DFT results

At the revPBE0 level, KBeSb (P6$_3$/mmc) shows a computed lowest direct bandgap of 2.609 eV. At the GGA-PBEsol level, CaYCuS$_3$ (C2/m) shows a bulk modulus B$_0$ of 64 GPa. According to GGA-PBEsol, CsKS (R-3m) (on the lattice of CsRbS) has a computed lowest direct bandgap of 2.228 eV. At the MS1 level, ZrTiPdPtSi$_2$ (I2$_1$2$_1$2$_1$) shows a formation energy from the elements of -0.86 eV per atom. According to SevenNet-0 (machine-learned potential), SrGaB2O6 (R-3) has a formation energy from the elements of -2.32 eV per atom. According to B1WC, Ca2SeTe (P4/mmm) has a computed band gap of 2.63 eV. At the GGA-PBEsol level, NiIn$_4$Cu$_2$ (I4/mmm) shows a volume of 17.6 Å³/atom. At the r²SCAN level, SrSnF$_6$ (Fm-3m) shows a volume of 21.0 Å³/atom. According to r²SCAN, NaAuTe (F-43m) has a formation energy from the elements of -0.58 eV per atom. At the N12 level, Mo3In (Pm-3n) shows a D(E) averaged from about 0.2 eV below to about 0.2 eV above E$_F$ of 0.550 states/eV per atom. At the GGA-PBEsol level, RhB (I41md) shows a volume of 10.1 Å³/atom. At the GGA-PBEsol level, ZrNbN$_2$ (Pmma) shows a θ$_D$ from the mean sound velocity of 675.4 K. According to DFT-LDA, ZrAgAl (P-6m2) (+1.5% uniaxial strain along [0001]) has a computed band gap of 0.00 eV. According to r²SCAN, Si$_2$Se$_3$O (C2) has a volume of 23.8 Å³/atom. According to MS0, Ga$_5$Al$_2$P$_3$Sb$_4$ (R3m) (remark: doubtful: it includes the strain energy of another functional's geometry) has a formation energy from the elements of -0.26 eV per atom. At the PET-OMat-S (machine-learned potential) level, V$_2$W$_3$CN$_4$ (P3m1) shows a formation energy from the elements of -0.66 eV per atom.